Simulation summary

AlSb:Ge (F-43m, N_Ge = 2.7×10²⁰ cm⁻³, 1.56% of Al sites), periodic array of neutral dopants, at the undoped r2SCAN+rVV10 lattice, no spin-orbit coupling | TASK on r2SCAN geometries (remark: not checked against measurements) | percentage contribution of germanium to the conduction band minimum (CBM): 2.1 % | spin splitting at the bottom of the conduction band (E_minority − E_majority): 0.017 eV